compound & symmetry & system & theory & result \\
\hline
lithium aluminum tantalum oxide (LiAlTa$_2$O$_5$) & P$\bar{6}$c2 & - & r²SCAN & volume per atom 10.4 Å3/atom \\
TaNbGeSi3 & P4mm & - & PBEsol & calculated density 8.05 g/cm3; energy above the convex hull of competing phases 95 meV atom⁻¹; D(E$_F$) 0.28 per eV per atom \\
(130) strontium stannate surface & Cmcm & - & r²SCAN & specific surface energy 0.88 J m⁻² \\
Fe$_3$Cu$_3$Zn$_2$ intermetallic & P4/mmm & - & r²SCAN & volume per atom 12.1 Å3/atom \\
Ta3C2N & P63/mmc & - & r²SCAN & calculated density 14.62 g/cm3; energy above the convex hull of competing phases 19 meV atom⁻¹; cohesive energy (E$_{coh}$) 8.21 eV atom⁻¹; D(E$_F$) 0.14 per eV per atom \\
Ag1 As4 Ga1 Si2 & I$\bar{4}$ & - & r²SCAN & computed band gap E$_g$ 0.50 eV \\
boron phosphide & P6$_3$mc & - & r2SCAN+rVV10 & magnetization M 0.00 μB/atom \\
YBe$_2$(BO$_3$)$_2$(OH)·H$_2$O & P1 & - & r2SCAN+rVV10 & formation energy per atom -2.52 eV atom⁻¹ \\
Cs4Zn5BeTe8 & I222 & - & r2SCAN with the gap of HSE06, with independent particles & thin-film extinction coefficient (k) at λ = 248 nm 1.66; film refractive index at 248 nm 2.80 \\
Li3AuZnAlAs3 & C2221 & (301) surface & r²SCAN & specific surface energy 0.58 J m⁻² \\
Br2 Mn1 Pb1 S1 & Cmcm & - & r2SCAN+U+rVV10 & magnetization M 0.00 μB/atom \\
As2 Bi3 Sb1 & Cm & element: Bi & r²SCAN & average Bi 4f7/2 screening shift -0.09 eV \\